Calculated properties

Q: What does HSE06 give for Ge on Al's site next to Si on Al's site in wurtzite AlN (space group P63mc) (charge +1, spin 1/2, about Cs symmetry, nucleus: N with 3 Al at 1.87 to 1.91 Å and 1 Ge at 1.96 Å, 1.96 Å from the atom with the most spin) (remark: this charge is never the stable one)?
A: The isotropic ¹⁴N hfcc is 61.1 MHz, the ¹⁴N anisotropic hyperfine constant b (A∥ = a + 2b) is 6.63 MHz, the ¹⁴N nuclear quadrupole coupling constant is 1.51 MHz, the quadrupole asymmetry parameter is 0.08, the N↑ − N↓ in the atom's Voronoi cell is 0.143 electrons and the atomic s spin population ρs (PAW sphere) is 0.020 electrons.

Q: What does PBEsol on HSE06 geometries give for an In substitutional on Ga next to a Li substitutional on Ga in wurtzite gallium mononitride (space group P6_3mc) (charge -1, spin 1/2, about Cs symmetry, nucleus: N with 2 Ga at 1.88 Å, 1 Li at 1.95 Å and 1 In at 2.08 Å, 3.24 Å from the atom with the most spin)?
A: The isotropic ¹⁴N hfcc is 5.35 MHz, the ¹⁴N anisotropic hyperfine constant b (A∥ = a + 2b) is 4.29 MHz, the ¹⁴N nuclear quadrupole coupling constant is -1.63 MHz and the N↑ − N↓ in the atom's Voronoi cell is 0.089 electrons.

Q: What does PBEsol on HSE06 geometries give for a Be substitutional on B next to a Mg substitutional on B in cubic boron nitride (charge -1, spin 1/2, about Cs symmetry, nucleus: N with 2 B at 1.49 Å, 1 Be at 1.64 Å and 1 Mg at 1.85 Å, with the most spin)?
A: The isotropic ¹⁴N hfcc is 16.8 MHz, the ¹⁴N anisotropic hyperfine constant b (A∥ = a + 2b) is 22.1 MHz, the ¹⁴N nuclear quadrupole coupling constant is 1.48 MHz and the N↑ − N↓ in the atom's Voronoi cell is 0.400 electrons.

Q: What does HSE06 give for a Hf substitutional on Si next to a Mg substitutional on Si in β-trisilicon tetranitride (charge -1, spin 1/2, about Cs symmetry, nucleus: N with 1 Si at 1.69 Å, 1 Hf at 1.98 Å and 1 Mg at 2.01 Å, with the most spin)?
A: The isotropic ¹⁴N hfcc is 18.3 MHz, the ¹⁴N anisotropic hyperfine constant b (A∥ = a + 2b) is 34.7 MHz, the ¹⁴N nuclear quadrupole coupling constant is 5.72 MHz, the quadrupole asymmetry parameter is 0.35, the N↑ − N↓ in the atom's Voronoi cell is 0.740 electrons and the atomic s spin population ρs (PAW sphere) is 0.016 electrons.

Q: What does DD-PBE0 on HSE06 geometries give for N on P's site next to a vacancy of Ga in zinc-blende GaP (space group F-43m) (charge -2, spin 1/2, about C1 symmetry, nucleus: N with 3 Ga at 1.91 Å, part of the defect, 4.11 Å from the atom with the most spin)?
A: The isotropic ¹⁴N hfcc is -0.10 MHz, the ¹⁴N anisotropic hyperfine constant b (A∥ = a + 2b) is 0.15 MHz, the ¹⁴N nuclear quadrupole coupling constant is -3.46 MHz and the N↑ − N↓ in the atom's Voronoi cell is 0.003 electrons.

Task: estimate the HSE06 result for F on O's site next to O on N's site in Si2N2O (space group Cmc21) (charge +1, spin 1/2, about C1 symmetry, nucleus: N with 3 Si at 1.71 to 1.74 Å, 1.71 Å from the atom with the most spin) (remark: this charge is never the stable one).
Answer: isotropic ¹⁴N hfcc 22.3 MHz, ¹⁴N anisotropic hyperfine constant b (A∥ = a + 2b) 2.35 MHz, ¹⁴N nuclear quadrupole coupling constant -2.24 MHz, quadrupole asymmetry parameter 0.31, N↑ − N↓ in the atom's Voronoi cell 0.046 electrons and atomic s spin population ρs (PAW sphere) 0.007 electrons